DFT results

HSE06 ΔSCF on r2SCAN+rVV10 geometries gives a C atom (in C9H24N3Zr; bonded to 3 H and N; C-N 1.44 Å; one of 2 alike) of reacted Zr(NEtMe)4 (split into C9H24N3Zr (on O and Si) and C3H8N (on Si)) on dried amorphous SiO2 substrate with exposed, strained silicon sites and 1.4 × 10¹⁴ free OH groups per cm² (at a coverage of 0.69/nm²) (remark: not checked against measurements; one small patch, and a learned potential made the glass; the surface is metastable, as it has a lower form; other products may be lower) a C 1s core-level shift (CLS) referenced to C bonded to 3 H and N in a free Zr(NMeEt)4 molecule of 0.16 eV.